Calculated properties

compound & symmetry & system & method & remark & formation enthalpy [eV] \\
\hline
SnPt₃S₂Se₆ & - & neutral Se monovacancy (V_Se) (site 2 of 6) in a sheet, 36-atom cell, μi = μi(pure element) & MACE-MPA-0 (machine-learned potential) & - & 1.81 \\
L12 ScAl3 & Pm-3m & neutral Sc-on-Al antisite, 32-atom cell, Sc-rich & r2SCAN meta-GGA & - & 0.12 \\
Mg₃Pd₄Al₂ & P-3m1 & neutral Mg monovacancy (V_Mg) (8-fold site), 36-atom cell, μi = μi(pure element) & PET-OMat-S (machine-learned potential) & - & 1.66 \\
HfTi3Ga2 & Pmc21 & neutral Ti interstitial, 24-atom cell, from the pure elements & DFT (PBEsol) & - & 1.95 \\
Fe₂Co₅Si & Pbam & neutral Co on the Si site (Co_Si), 32-atom cell, μi = μi(pure element) & DFT (PBEsol) & - & 2.02 \\
ScPtAu & I4mm & neutral Au-on-Sc antisite, 27-atom cell, from the pure elements & LDA+SOC & - & 2.66 \\
Sc₄PtZn₂Ga & R-3m & neutral Zn on the Sc site (Zn_Sc) (8-fold site), 32-atom cell, μi = μi(pure element) & PET-OMAD-S (machine-learned potential) & - & 0.95 \\
CoCNO₂H₅Cl₂ & C2/c & neutral Cl monovacancy (V_Cl), 48-atom cell, μi = μi(pure element) & r2SCAN+rVV10 & - & 3.27 \\
Mg₃AuAg₂ & P-3m1 & neutral Mg monovacancy (V_Mg) (next to 7 Ag and 1 Au), 36-atom cell, μi = μi(pure element) & r2SCAN+SOC & doubtful: it includes the strain energy of another functional's geometry & 1.37 \\
CrIr₂Rh & I4/mmm & neutral Cr monovacancy (V_Cr), 32-atom cell, μi = μi(pure element) & SevenNet-0 (machine-learned potential) & - & 2.36 \\
Ga₃AsSb₂ & Pmm2 & neutral Ga monovacancy (V_Ga) (site 3 of 4), 24-atom cell, μi = μi(pure element) & r2SCAN+rVV10 & doubtful & 2.66 \\
Li₅CuO₄ & C2/m & neutral Li monovacancy (V_Li) (site 2 of 3), 40-atom cell, μi = μi(pure element) & SevenNet-0 (machine-learned potential) & - & 3.04 \\
KMg₄Sb₃ & P4/mmm & neutral Sb on the Mg site (Sb_Mg), 32-atom cell, μi = μi(pure element) & HSE06 hybrid DFT & doubtful: it includes the strain energy of another functional's geometry & 2.33 \\
johachidolite CaAlB₃O₇ & - & neutral Ca monovacancy (V_Ca), 48-atom cell, μi = μi(pure element) & DFT (PBEsol) & - & 10.43 \\
Cs₂RuCl₅Br & I4mm & neutral Br monovacancy (V_Br), 36-atom cell, μi = μi(pure element) & r2SCAN meta-GGA & - & 1.47 \\
NbMoNi₂Al₄ & P-4m2 & neutral Ni on the Al site (Ni_Al) (next to 4 Al, 4 Nb and 4 Ni), 32-atom cell, μi = μi(pure element) & DFT (PBEsol) & - & 0.28 \\
Ti₃SiO₈ & Pm & neutral O monovacancy (V_O) (site 3 of 8), 24-atom cell, μi = μi(pure element) & MACE-MPA-0 (machine-learned potential) & - & 5.53 \\
ordered PtS₀.₄Se₀.₆Te & P3m1 & neutral Se monovacancy (V_Se) (site 2 of 3), 60-atom cell, μi = μi(pure element) & MS-PBEl & doubtful: it includes the strain energy of another functional's geometry & 1.49 \\
ScZr₄Zn₅ & P4/mmm & neutral Zr on the Sc site (Zr_Sc), 40-atom cell, μi = μi(pure element) & PET-OMat-S (machine-learned potential) & - & 0.17 \\
Pb₃Sn₂SeTe₄ & Cm & neutral Pb monovacancy (V_Pb) (site 2 of 3), 30-atom cell, μi = μi(pure element) & WC & doubtful: it includes the strain energy of another functional's geometry & 1.82 \\
LaRuPd₂Al₄ & R-3m & neutral Al on the La site (Al_La), 32-atom cell, μi = μi(pure element) & DFT (PBEsol) & - & 2.89 \\
RuPb₃O₆ & Cmc2₁ & neutral O monovacancy (V_O) (site 1 of 4), 40-atom cell, μi = μi(pure element) & HSE06 hybrid DFT & doubtful: it includes the strain energy of another functional's geometry & 1.11 \\
SrMg₈Zn₄ & I4/mmm & neutral N interstitial (Nᵢ), 52-atom cell, μi = μi(pure element) & vdW-DF2 & doubtful: it includes the strain energy of another functional's geometry & -1.85 \\
CsZnAs & P-6m2 & neutral As self-interstitial (Asᵢ), 36-atom cell, μi = μi(pure element) & r2SCAN meta-GGA & - & 1.43 \\
Ta₆CrAlC₄ & P-6m2 & neutral Al on the Ta site (Al_Ta) (site 1 of 3), 48-atom cell, μi = μi(pure element) & mBEEF & doubtful: it includes the strain energy of another functional's geometry & 1.81 \\
Ni3CuS8 & R-3 & neutral S vacancy (next to 3 Ni and 1 S), 24-atom cell, from the pure elements & HSE06 hybrid DFT & doubtful: it includes the strain energy of another functional's geometry & -0.10 \\
Pb7S3Se4 & Cm & neutral Se-on-S antisite (site 2 of 3), 42-atom cell, from the pure elements & HSE06 hybrid DFT & doubtful: it includes the strain energy of another functional's geometry & -0.07 \\
La₂TiIr₄Ge₃ & P-4m2 & neutral Ir monovacancy (V_Ir) (site 2 of 3), 30-atom cell, μi = μi(pure element) & SCAN+rVV10 & doubtful: it includes the strain energy of another functional's geometry & 1.94 \\
Pb₂AsI & R3m & neutral H interstitial (Hᵢ), 28-atom cell, μi = μi(pure element) & r2SCAN meta-GGA & - & 0.65 \\
Ti₅Ru₆Al & Immm & neutral Ti on the Ru site (Ti_Ru) (next to 2 Al and 6 Ti), 24-atom cell, μi = μi(pure element) & DFT (PBEsol) & - & 1.92 \\
ZrSSe & P3m1 & neutral S monovacancy (V_S) (site 4 of 4), 36-atom cell, μi = μi(pure element) & DFT-LDA & doubtful: it includes the strain energy of another functional's geometry & 3.13 \\
WMoS3Te & Pm & neutral Te-on-Mo antisite (next to 5 S and 1 Te), 24-atom cell, from the pure elements & r2SCAN meta-GGA & doubtful: it includes the strain energy of another functional's geometry & 6.38 \\